{"compound": "PdCl2", "system": "neutral Cl vacancy in a sheet, 36-atom cell", "method": "r2SCAN meta-GGA", "electron affinity (EA) [eV]": 5.61}
{"compound": "Pd1 Ti1 Zn2", "space_group": "F-43m", "method": "rMS-RPBEl", "DOS near EF (about ±0.2 eV) [states/eV per atom]": 0.487, "avg. Fermi velocity vF [10⁵ m/s]": 3.356}